compound; method; result
I-42d CuGaTe2(103) on I-42d CuInTe2(103), fit 2; r²SCAN+rVV10; "work of separation (WoS) 1.25 J/m^2; minimum distance across the interface 2.58 angstrom; potential energy step across the interfacial dipole layer -0.12 eV"
orthorhombic YCuS2 (100) deposited on cubic KCl (100); r²SCAN+rVV10; "work of interfacial separation 0.30 J/m^2; minimum interfacial distance 2.72 angstrom; dipole potential step across the interface 1.58 eV"
trigonal HfS2 (0001) deposited on orthorhombic V2MoO8 (010); r²SCAN+rVV10; "work of interfacial separation 0.29 J/m^2; minimum interfacial distance 3.04 angstrom; dipole potential step across the interface -0.19 eV"
GaAs/ZnMgS (Zn content 25%) heterostructure, (110) orientation, at the in-plane lattice constant of GaAs; HSE06 + SOC; "valence band offset of GaAs with respect to Zn0.25Mg0.75S 2.375 eV; calculated band gap of GaAs 1.304 eV; calculated band gap of Zn0.25Mg0.75S 3.978 eV"